1. YSi<sub>2</sub>(001) [I4<sub>1</sub>/amd]/YScO<sub>3</sub>(001) [Pnma]: r²SCAN+rVV10 (remark: this method failed a lab check: work of separation) work of separation 1.52 J/m²
2. amorphous Nb2O5 on InGaAs2: r²SCAN with hybrid band edges (remark: a learned potential made the glass; this method failed its lab check) electron barrier 1.499 eV, hole barrier 3.249 eV
3. F-43m CuI(100) on P-4m2 AlInAs2(001) [zincblende (100)], fit 4: r²SCAN+rVV10 (remark: not checked against measurements) valence offset (film less substrate) 0.98 eV, conduction offset (film less substrate) 1.38 eV
4. Ta(110)/polar orthorhombic hafnia-structured HfO<sub>2</sub>(110): r²SCAN+rVV10 (remark: this method failed a lab check: a work of adhesion's change between two substrates) work of separation 2.35 J/m², work of adhesion (at most twice the metal's surface energy) 2.35 J/m², contact angle 100 degrees
5. Ba<sub>0.5</sub>Sr<sub>0.5</sub>Zr<sub>0.25</sub>Ti<sub>0.75</sub>O<sub>3</sub>/LaAl<sub>0.5</sub>In<sub>0.5</sub>O<sub>3</sub> heterojunction grown on SrTiO<sub>3</sub>(001): a dielectric-dependent hybrid+SOC hole barrier from the first layer into the second 0.317 eV, calculated first layer's gap 3.615 eV, calculated second layer's gap 6.431 eV
6. a-Al<sub>0.9</sub>La<sub>0.1</sub>O<sub>1.5</sub> on a 1L-MoS<sub>2</sub> substrate: r²SCAN with hybrid band edges (remark: a learned potential made the glass; this method failed its lab check) electron barrier 2.324 eV, hole barrier 2.651 eV
7. ScNi/Ge(111): DFT-r2SCAN interface energy -0.66 J/m²
8. β-Si<sub>3</sub>N<sub>4</sub> on a Si(111) substrate: r²SCAN with dielectric-dependent hybrid r²SCAN band edges (remark: this method missed its lab check) hole barrier 1.99 eV, photoemission threshold 5.12 eV; vs expt.: the interface of Si with Si3N4 (amorphous): valence band offset 1.7 eV (in size, film, both layers hydrogenated amorphous, approximate, XPS)
9. Pt<sub>5</sub>Ga<sub>3</sub>/diamond(110): r²SCAN with HSE06 band edges (remark: this method failed its lab check) electron barrier 4.18 eV, hole barrier 1.12 eV
10. I4/mcm Ta2Si(101) on P4/nmm LiOH(001): r²SCAN+rVV10 shortest distance across 2.15 Å, interface dipole 3.54 eV
11. crystalline Zr<sub>3</sub>AlN<sub>4</sub>/a-ZrO<sub>2</sub> gate stack, interfacial oxygen 4.5 nm⁻²: r²SCAN with HSE06 band edges (remark: a learned potential made the glass; doubtful) hole barrier 4.05 eV
12. Hf<sub>2</sub>Ge(112) [I4/mcm]/Sr<sub>3</sub>SiO<sub>5</sub>(110) [P4/ncc]: r²SCAN+rVV10 shortest distance across 2.08 Å, interface dipole 2.66 eV